Simulation summary

## an O vacancy with added H near the interface of monoclinic HfO2(001) on amorphous SiO2, 1.5 Å into the monoclinic HfO2 from interface 1
r²SCAN results
remark: one site in one model; the defect moves or rebonds away from this site; the passivant doesn't stay bonded at the defect; its depth differs with its charge; not checked against measurements
binding energy (positive if bound) relative to interstitial H 4.7 Å into the monoclinic HfO2 (Fermi level at the VBM of monoclinic HfO2): 0.10 eV
binding energy (positive if bound) relative to interstitial H 4.7 Å into the monoclinic HfO2 (Fermi level at mid-gap of monoclinic HfO2): 0.10 eV